Calculated properties

With r2SCAN with half a core hole, we obtain for an O atom (neighbours Ga at 1.86 Å (which has 4 O), Ga at 1.96 Å (5 O), In at 2.24 Å (6 O), Ga at 2.33 Å (5 O)) in amorphous In-Ga-Zn oxide (In:Ga:Zn = 2:1:3) (defect-free, quenched sample 1, 1 eV broadening, energy scale calibrated to ZnO's measured peak) (remark: not checked against measurements; a learned potential made the glass) a σ_peak (O K-edge absorption, 1st of 2 peaks) of 1.29 Mb and a σ_peak (O K-edge, 2nd of 2 peaks) of 0.82 Mb.
Calculations on Pca2₁ Hf0.5Zr0.5O2 with 3.12% Ba on cation sites, compensated by vacancies on 1.56% of O sites ((111)-oriented film at +3% epitaxial strain, biaxial, one Zr16Hf15BaO63 special quasirandom structure, uniform switching in which polar layers become spacers and vice versa) with HSE06 on r2SCAN+rVV10 geometries (remark: not checked against measurements; may be too low, as this method's own top may lie elsewhere) yield a transition-state energy for polarization switching, relative to the initial polar state of 19.7 meV per formula unit.
Calculations on the band of the Si-O stretch of O bonded to two Hf and Si (one mode per cell) at the reacting site after the step O-H* + SiMe3(NMe2) → O-SiMe3* + HNMe2 on hydroxylated monoclinic HfO2(-111) with terminal and bridging OH densities of 2.3 and 2.3 nm⁻² respectively (1.3 nm² surface cell) with DFT-PBEsol (remark: not checked against measurements; the product may have lower forms) yield an IR intensity per cell with the field normal to the surface of 200 km/mol.
Calculations on chlorine trapped by the nitrogen vacancy in TaN in P-6m2 (Cl with 6 Ta and 8 N neighbors) with DFT-r2SCAN yield a QTAIM atomic charge q(Cl) of -1.01 e and a volume of the Cl atom's Bader basin of 13.0 Å^3.
With DFT-HSE06, we obtain for an osmium-on-aluminum substitution in w-AlN (charge +2, spin 1/2, about Cs symmetry, nucleus: Al with 4 N at 1.87 to 1.95 Å, 3.25 Å from the atom with the most spin, mean of 2 alike) (remark: the isotropic part lacks core polarization) a smallest-magnitude principal value of the ²⁷Al hyperfine tensor of 3.87 MHz, an intermediate-magnitude principal component of A(²⁷Al) of 4.57 MHz and a ²⁷Al principal hyperfine constant Aii (largest in magnitude) of 10.1 MHz.
Calculations on an arsenic-on-aluminum substitution in α-Al2O3 (total spin moment of 1 μB in the -1 charge state and 0 μB in the -2 charge state) with HISS (remark: such values missed their lab check) yield an Eem for electron capture at q = -1 (vertical, if radiative) of 0.86 eV, a vertical photoionization energy for electron emission from charge state -2 of 4.24 eV, a vertical emission energy for radiative hole capture at charge state -2 of 5.20 eV and an optical ionization energy (vertical) for hole detrapping from charge -1 of 8.58 eV.
Calculations on gaseous SnClI2 (name: chlorodiiodotin) with binary-encounter-Bethe (BEB) theory on G0W0 levels//ωB97X-D3(BJ) (remark: not checked against measurements) yield an electron-impact total ionization cross section (TICS) at 10 eV of 0.151 Å², an electron-impact total ionization cross section (TICS) at 12 eV of 1.78 Å², an electron-impact total ionization cross section (TICS) at 15 eV of 5.38 Å², an electron-impact total ionization cross section (TICS) at 20 eV of 10.2 Å², an electron-impact total ionization cross section (TICS) at 30 eV of 15.7 Å² and an electron-impact total ionization cross section (TICS) at 50 eV of 18.6 Å².
With HSE06 on r2SCAN geometries, we obtain for an O atom (neighbours Zn at 1.88 Å (which has 2 O), Zn at 1.89 Å (4 O), Zn at 1.93 Å (4 O); 3.45 Å from the defect) at an O vacancy holding one H (charge 0; as H on metal; the missing O was bonded to 1 Ga and 3 Zn; nearest metals Ga at 2.0 Å, Zn at 2.0 Å, Zn at 2.5 Å, Zn at 2.5 Å and Zn at 2.8 Å) in amorphous ternary oxide containing gallium and zinc in a mole ratio of 1 to 2 (remark: not checked against measurements; a learned potential made the glass; this form is never the stable one in HSE06) an isotropic ¹⁷O hyperfine constant a_iso of -108 MHz, a ¹⁷O hyperfine tensor eigenvalue closest to zero of -86.0 MHz, an intermediate-magnitude principal value of the ¹⁷O hyperfine tensor of -87.0 MHz and a largest-magnitude principal value of the ¹⁷O hyperfine tensor of -150 MHz.